r2SCAN+rVV10 gives K1 O5 Ta2 (Cmmm) an energy of formation of -2.92 eV/atom.
r²SCAN gives Mg2 O6 Si1 Ti1 (R3) a static permittivity of 13.5.
r²SCAN predicts that Ba1 K1 O6 Ta2 (Fm-3m) has a mean ε2 of the transitions between bands from 800 to 2500 nm of 0.1, a mean absorption of a small sphere in water from 700 to 1350 nm of 45.8 μm² per μm³ and a mean absorption of a small sphere in water from 400 to 700 nm of 1.7 μm² per μm³.
r²SCAN predicts that ThIrP (I41md) has a density of 12.57 g/cm³, a cohesive energy of 6.89 eV/atom and a states at Fermi level of 0.526 per eV per atom.
GW (G0W0@r2SCAN) predicts that Al1 La1 O3 (Imma) has a theoretical band gap of 5.74 eV. In experiments on Al1 La1 O3 (amorphous), the band gap is 5.6 eV.
GGA-PBEsol gives BaIn2Cl6 (R-3) (window: 120 400) a strongest Raman line between 120 and 400 cm⁻¹ of 165 cm⁻¹, a scattering efficiency of the strongest Raman line between 120 and 400 cm⁻¹ of 302.0 10⁻⁹ per cm and steradian, a scattering efficiency of all the Raman lines between 120 and 400 cm⁻¹, longitudinal ones aside of 781.6 10⁻⁹ per cm and steradian, a share of the strongest Raman line between 120 and 400 cm⁻¹ in the area of all above 50 cm⁻¹, longitudinal ones aside of 29 % and a highest vibration at Γ, without the longitudinal shift of 315 cm⁻¹.
r²SCAN gives Ga6 S7 (P3m1) a static permittivity of 9.6.
r2SCAN+rVV10 gives Cu2 I1 La2 (P-6m2) a density of 6.52 g/cm³, an energy above competing phases of -52 meV/atom, a cohesive energy of 4.31 eV/atom and a states at Fermi level of 0.63 per eV per atom.
PBEsol with the coupling to phonons predicts that Po1 Sb1 (Fm-3m) has a Sommerfeld coefficient γ of 4.66 mJ/(mol K²).
PBEsol, from the optical spectrum predicts that Zr3P2Te (R-3m) (wavelength: 633, thickness: 10) has a plasma energy of the free electrons of 3.67 eV.
r2SCAN+rVV10 gives LiF (Fm-3m) a theoretical band gap of 10.38 eV. In the lab, LiF (Fm-3m) shows a band gap of 13.7 eV (rock salt, mostly low-temperature values).
HSE gives ordered Na2.5Li0.5Bi (R-3m) a theoretical least direct gap of 0.28 eV.
r2SCAN+rVV10 predicts that As2 Cu3 Na3 (R-3m) has a theoretical band gap of 0.38 eV.
r2SCAN+rVV10 predicts that K2 O5 Si2 (P63) has a net moment of 0.00 μB/atom.
HSE06+D3 gives Cs2Pt (P-3m1) a theoretical least direct gap of 2.23 eV, a density of 6.33 g/cm³ and an energy above competing phases of 148 meV/atom.
r2SCAN with independent particles and G0W0's gap, at 589 nm gives Br1 S1 Sc1 (Pmmn) (gap: G0W0, wavelength: 589, thickness: 500) a refractive index at 589 nm, if that lies below the direct gap of 2.21 and a birefringence at 589 nm, if that lies below the direct gap of 0.164.
r2SCAN, without spin-orbit coupling gives I2 O5 Sc2 Sr3 (Cmcm) a mean electron mass of 0.89 m_e.
r²SCAN predicts that N2 Ra1 Th1 (P63/mmc) has a volume of 20.5 Å³/atom.
r²SCAN gives S2 Sn1 Tl2 (Fddd) an energy of formation of -0.44 eV/atom.
optB86b-vdW predicts that BiGeTe3 (R3m) (no spin) has a volume of 30.7 Å³/atom.
a calculation of effective masses (r2SCAN on HSE06+D3's structure, without spin-orbit coupling) predicts that ZrSe2S (P21/m) has a distance from the holes' edge to the other spin's of 0.00 eV.
r²SCAN predicts that zinc blende AlSb has a theoretical least direct gap of 2.03 eV. In the lab, it shows a smallest direct gap of 2.4 eV (zincblende).
r2SCAN+rVV10 predicts that As2 Cl9 Rb3 (P-3m1) has a density of 3.11 g/cm³, an energy above competing phases of -35 meV/atom and a cohesive energy of 3.01 eV/atom.
r²SCAN gives Ba1 H8 Ir1 Mg2 (Pmmm) (wavelength: 633, thickness: 10) a least plasma energy over polarisations of 3.15 eV, a width of the clear window above the lowest plasmon of 0.26 eV, a reflectance at 633 nm of 15 %, a plasmonic quality −ε1/ε2 at 633 nm of 0.00, a lightness L* of 33 and a redness a* of 19.
a calculation of effective masses (r2SCAN on HSE06's structure, without spin-orbit coupling) gives tellurite (TeO2) a hole mass in the lightest direction of 0.88 mₑ, a hole mass in the heaviest direction of 2.87 mₑ, a holes' distance to the next band at their edge of 0.23 eV, an electrons' least distance to the next band, among the states near their edge of 0.39 eV, a holes' least distance to the next band, among the states near their edge of 0.00 eV and a distance from the electrons' edge to the other spin's of 0.00 eV.
HSE gives Cd4 Li14 O9 (C2/m) a net moment of 0.00 μB/atom.
r2SCAN+rVV10 gives B1 Sn1 Zr2 (P63/mmc) a density of 6.73 g/cm³, an energy above competing phases of 167 meV/atom, a cohesive energy of 6.12 eV/atom and a states at Fermi level of 0.26 per eV per atom.
r2SCAN+rVV10 predicts that Br3 F2 Hf1 In1 (Cm) has a theoretical Kane energy of the transition across the least direct gap of 0.06 eV.
r2SCAN+rVV10 gives Zr3Te2 (I4/mmm) a mean absorption of a small sphere in water from 700 to 1350 nm of 6.2 μm² per μm³ and a mean absorption of a small sphere in water from 400 to 700 nm of 10.3 μm² per μm³.
a learned potential, harmonic, on a structure that the potential relaxed and DFT didn't gives Cs2LiTlF6 (Fm-3m) (element: Li) a lowest optical phonon at Γ (negative if imaginary) by a learned potential of 85 cm⁻¹, a highest phonon at Γ without the LO shift by a learned potential of 469 cm⁻¹, a lowest phonon among the waves that double the cell (negative if imaginary) by a learned potential of 28 cm⁻¹, a most imaginary phonon (negative, or 0 if there is none) by a learned potential of -19 cm⁻¹ and a top of the phonon spectrum by a learned potential of 469 cm⁻¹.
r2SCAN, of the electrons alone, at long wavelengths predicts that H1 K2 Nb1 O4 (P21) has a refractive index of 1.922 and a birefringence of 0.236.
the Bethe-Salpeter equation (on r2SCAN's bands) gives Cl1 F4 H4 K1 (C2) (gap: G0W0) a binding energy of the lowest singlet exciton by the Bethe-Salpeter equation of 1.736 eV, a height of the first bright exciton above the lowest singlet of 0.000 meV, a separation of the lowest singlet from the first that isn't dark of 0.000 meV, a total oscillator strength of the first bright exciton of 1.25 per nm³, a best-polarised oscillator strength of the first bright exciton of 3.7 per nm³ and a height of the lowest singlet exciton above the lowest triplet of 338.9 meV.